compound	space group	theory	enthalpy of formation [eV atom⁻¹]
SrCaCdSb2	Cmc21	HSE06 hybrid DFT	-0.97